Simulation summary

selenious anhydride (space group Ama2) by r²SCAN+rVV10 -> volumetric mass density 4.42 g/cm^3, atomisation energy per atom 3.55 eV per atom [expt.: SeO2 (selenolite, tetragonal, P42/mbc): density 4.161 g/cm³ (299 K, X-ray diffraction)]
K₃Li₄Lu₇SnO₁₆ (101̄4) (space group R3m) by r²SCAN -> surface energy 0.81 J/m²
BSCl (space group P6₃mc) by HSE06+D3 -> V/N 16.3 A^3/atom
NbVO₅ (space group P4/n) by r²SCAN+U (remark: without LO-TO splitting) -> highest phonon wavenumber at q = 0 (without LO–TO splitting) 983 cm⁻¹
Ga₂HfS₄ (011̄3) (space group P3m1) by r²SCAN+rVV10 (remark: may be polar) -> surface energy 0.77 J/m²
Sc4MgHfOs4 (space group P4/m) by GGA-PBEsol -> shear modulus 68 GPa, elastic modulus (E) 176 GPa
CuPtO₂ (space group Pmna), temperature: 300 by HSE (remark: without scattering by spins) -> BTE-calculated κ_latt in the direction of easiest heat flow at 300 K (DFT-HSE06) 71.62 W/m·K, average isotopically pure lattice thermal conductivity at 300 K (BTE, HSE06) 68.22 W/m·K, κph(300 K) along a from HSE06 Boltzmann transport calculations 71.32 W/m·K, b-axis lattice thermal conductivity at 300 K (HSE06, phonon BTE) 56.35 W/m·K, HSE06 lattice thermal conductivity κ_lat in the c direction at 300 K from the phonon Boltzmann equation 71.62 W/m·K
CuAu₃Ga₂Al₂Te₈ (space group P4̄) by HSE -> V/N 29.4 A^3/atom
GeV₂O₄ (space group Fd3̄m) by r²SCAN+U -> volumetric mass density 5.29 g/cm^3, signed distance to the hull of all other phases (positive above) 76 meV atom⁻¹
ordered Cd₀.₈₇₅Zn₀.₁₂₅Te (space group F4̄3m) by r²SCAN+rVV10 -> ΔHf -0.51 eV per atom
TaCu₃Po₄ (space group P4̄3m), temperature: 300 by r²SCAN -> c-axis lattice thermal conductivity at 300 K from the Boltzmann transport equation with r2SCAN 3.07 W/m·K
ordered Cs₀.₅K₀.₅InSb₄ (space group P2) by r²SCAN+rVV10 -> ΔHf -0.26 eV per atom